DFT results

Q: What does r²SCAN+rVV10 give for C7H12Li2O11S [P-1]?
A: The bulk modulus B is 28 GPa.

Task: estimate the r2SCAN meta-GGA result for niobium iridium boride (NbIrB3) [Cmcm].
Answer: bulk modulus B 317 GPa

Q: What does r²SCAN+rVV10 give for Y4SbPTe2 [P2/m]?
A: The bulk modulus B is 71 GPa.

Q: What does r2SCAN meta-GGA give for the Nb-Co-Zn compound Nb2CoZn3 [P6_3/mmc]?
A: The bulk modulus B is 163 GPa.

Q: What does r2SCAN meta-GGA give for orthorhombic-I ZrO2 [Pbca]?
A: The bulk modulus B is 225 GPa.
Experimentally, ZrO2 (Pbca) has a bulk modulus of 220 GPa (high-pressure orthorhombic-I, powder, isothermal, zero-pressure value from 10-25 GPa data, derivative assumed 5, static compression).

Task: estimate the r2SCAN meta-GGA result for strontium gallium silicide (Sr4GaSi3) [Pmm2].
Answer: bulk modulus B 43 GPa

Q: What does r2SCAN meta-GGA give for the Sr-In-Ga compound Sr2In2Ga [C2/m]?
A: The bulk modulus B is 37 GPa.

Task: estimate the r²SCAN+rVV10 result for silver magnesium gallium selenide (Ag2MgGaSe4) [I-4].
Answer: bulk modulus B 56 GPa

Task: estimate the r2SCAN meta-GGA result for Ca2Au3ZnGa4 [P-4m2].
Answer: bulk modulus B 81 GPa

Q: What does r2SCAN meta-GGA give for calcium copper gold phosphide (CaCuAuP) [P4/nmm]?
A: The bulk modulus B is 78 GPa.

Q: What does r²SCAN+rVV10 give for C8H10FeN4O6S2 [P-1]?
A: The bulk modulus B is 33 GPa.

Q: What does r2SCAN meta-GGA give for gadolinium silver germanide (GdAgGe) [P-62m]?
A: The bulk modulus B is 88 GPa.

Task: estimate the r2SCAN meta-GGA result for the Mn-Al compound Mn2Al3 [P4_132].
Answer: bulk modulus B 84 GPa

Task: estimate the r2SCAN meta-GGA result for LaPd4Ag2 [I4/mmm].
Answer: bulk modulus B 122 GPa

Q: What does r2SCAN meta-GGA give for the Pt-Cu-Au compound PtCu6Au [P4/mmm]?
A: The bulk modulus B is 176 GPa.

Task: estimate the r2SCAN meta-GGA result for SrMg6Si2 [P4/mmm].
Answer: bulk modulus B 48 GPa

Task: estimate the r²SCAN+rVV10 result for Y2Te3 (yttrium(III) telluride) [Fddd].
Answer: bulk modulus B 35 GPa

Q: What does r2SCAN meta-GGA give for barium indium aluminum germanide (Ba2InAl4Ge3) [P-4m2]?
A: The bulk modulus B is 53 GPa.

Q: What does r2SCAN meta-GGA give for manganese cobalt silicide (Mn3Co3Si2) [R3m]?
A: The bulk modulus B is 166 GPa.

Task: estimate the r2SCAN meta-GGA result for the Ni-Ru compound NiRu5 [Amm2].
Answer: bulk modulus B 318 GPa

Q: What does r2SCAN meta-GGA give for Ca2OTe [P4/nmm]?
A: The bulk modulus B is 57 GPa.

Task: estimate the r2SCAN meta-GGA result for La2MgIn9 [P4/mmm].
Answer: bulk modulus B 52 GPa

Task: estimate the r2SCAN meta-GGA result for SrCaZn2 [R3m].
Answer: bulk modulus B 22 GPa

Task: estimate the r2SCAN meta-GGA result for the Pd-Au-Zn compound PdAuZn6 [C2/m].
Answer: bulk modulus B 112 GPa